First-principles data

| compound | space group | theory | mass density [g/cm³] | E_hull (compound itself excluded from the hull) [meV per atom] | cohesive energy of the solid [eV atom⁻¹] |
|---|---|---|---|---|---|
| BaBi2O6 | P-31m | r2SCAN | 6.86 | -9 | 4.10 |